Calculated properties

compound	space group	case	method	remark	result
cubic BN	-	Br-for-N substitution	DD-RSH-CAM	a charge may not be stable	(0/-) CTL above the VBM 6.17 eV; (0/-) CTL below the CBM 0.37 eV; (-/2-) CTL above the VBM 6.24 eV; (-/2-) CTL below the CBM 0.30 eV
an intermediate of the gas-phase oxidative addition Ru(cod)(CO)2 + HCl → RuH(cod)Cl(CO)2	-	singlet, with both the old and the new bonds; cod: 1,5-cyclooctadiene	ωB97M-V//ωB97X-D3(BJ)	not checked against measurements	enthalpy minus the summed enthalpies of the isolated reactants, all at 298 K -31.2 kJ mol⁻¹
β-Si<sub>3</sub>N<sub>4</sub>(0001) with 6.0 NH<sub>2</sub>/nm² and 6.0 NH/nm² after substituting Cl for 6.0 NH<sub>2</sub>/nm²	-	one impact of a neutral 25 eV Ar atom, perpendicular incidence, target point 0.1 Å from the highest Si, line 1.00 Å from Cl lying 1.7 Å above the top and 0.10 Å from Si lying 0.1 Å below the top, substrate at 0 K	r2SCAN molecular dynamics	one trajectory, not a mean	peak recoil kinetic energy of any single N atom in the slab 2.39 eV; peak recoil kinetic energy of any single H atom in the slab 0.55 eV; peak recoil kinetic energy of any single Cl atom in the slab 11.01 eV
amorphous SiO<sub>2</sub> with 4.1 OH groups/nm²	-	Al atom (bonded to 3 O of the surface) of the adsorbed product of the step O-H* + (O)2AlMe* → (O)3Al* + CH4 (earlier: AlMe3 monomer binds at O-H and loses Me as CH4, then the grafted group loses Me as CH4 to another O-H), adsorbed at an areal density of 0.69/nm²	HSE06 ΔSCF on r2SCAN+rVV10 geometries	not checked against measurements; one small patch, and a learned potential made the glass; the surface is metastable, as it has a lower form; the product may have lower forms	ΔBE(Al 2p3/2) vs. Al bonded to 3 C in AlMe3(g) 2.43 eV
2H-phase MoTe<sub>2</sub> (P63/mmc) with 2.08% S-for-Te substitution (dopant concentration 5.4×10²⁰ cm⁻³)	-	periodically doped bulk layered solid, neutral dopants, cell held at the pristine r2SCAN+rVV10 size and shape, no spin-orbit interaction	TASK on r2SCAN+rVV10 geometries	not checked against measurements	calculated band gap of the pristine host 1.085 eV; calculated doped-supercell band gap (filled to empty bands, sampled k-points) 1.030 eV
in-plane migration of the substitutional W plus Al-site vacancy pair along the Σ3 (111)[1-10] symmetric tilt boundary of IrAl with the CsCl structure	-	-	GGA-PBEsol	not checked against measurements	E<sub>seg</sub> relative to the same defect in bulk IrAl (negative = bound) -0.78 eV
N1 Ta1	P-62m	ε polymorph, pulled along [10-10] with the five other stress components held at zero	r²SCAN	-	volume change at 1% tensile strain 0.5 %; volume change at 2.5% tensile strain 1.3 %; volume change at 5% tensile strain 2.5 %; volume change at 7.5% tensile strain 3.7 %; volume change at 10% tensile strain 4.9 %; volume change at 12.5% tensile strain 5.9 %
amorphous gallium zinc oxide with an atomic Ga:Zn ratio of 1:2	-	Zn atom (with a share of the trapped electrons; neighbours O at 1.88 and 1.99 Å; nearest metal Zn at 2.40 Å; 1.77 Å from the defect) at an O vacancy holding one H (charge -1; as H on metal; the missing O was bonded to 1 Ga and 3 Zn; nearest metals Zn at 1.8 Å, Zn at 1.9 Å, Zn at 1.9 Å, Ga at 2.3 Å and Zn at 3.2 Å)	r²SCAN	such values missed their lab check; a learned potential made the glass; metals trap two of the electrons, and in HSE06 such forms are almost never as stable as charge +1	zinc-67 quadrupolar coupling C_Q 38.9 MHz; electric-field-gradient (EFG) asymmetry η 0.35